BeV2BP [P-6m2] by r²SCAN → formation enthalpy -0.67 eV/atom
LuNbO4 (lutetium orthoniobate) [P2/c] by r²SCAN → calculated density 7.80 g/cm³, decomposition energy ΔEd (compound minus competing phases) 5 meV atom⁻¹, cohesive energy of the solid 7.11 eV/atom